Simulation summary

At the rev-vdW-DF2 level, Ta(NH2)I4* → Ta(NH2)I3* + I* on the N-terminated ε-TaN(10-11) surface (remark: the barrier may be far too high, as the path may not begin at the reactant's lowest pose) shows a length of the breaking Ta-I bond in the transition state of 3.34 Å, a rigid-slab imaginary frequency at the first-order saddle point, given as a positive number of 10 cm⁻¹, a q_ads(TS), net Bader charge of -0.73 e and a ZPE correction to the forward barrier of -0.03 eV.
At the rev-vdW-DF2 level, the reaction TaI5* + SiH3* → TaI4* + SiH3I* on Si-terminated TaSi2(10-12) (remark: close to its periodic image, so may depend on the cell's size; the barrier may be far too high, as the path may not begin at the reactant's lowest pose; further bonds break past the saddle) shows a length of the breaking Ta-I bond in the transition state of 3.69 Å, an I···Si distance in the TS geometry (bond making) of 5.10 Å, a rigid-slab imaginary frequency at the first-order saddle point, given as a positive number of 38 cm⁻¹, a q_ads(TS), net Bader charge of -0.57 e and a ZPE correction to the forward barrier of -0.01 eV.
At the rev-vdW-DF2 level, the Langmuir–Hinshelwood step Al(N(CH3)2)2* + TaI5* → Al(N(CH3)2)2I* + TaI4* on the Al-terminated Al3Ta(110) slab shows a length of the breaking Ta-I bond in the transition state of 3.78 Å, an Al···I distance in the TS geometry (bond making) of 3.65 Å, a rigid-slab imaginary frequency at the first-order saddle point, given as a positive number of 29 cm⁻¹ and a ZPE correction to the forward barrier of 0.01 eV.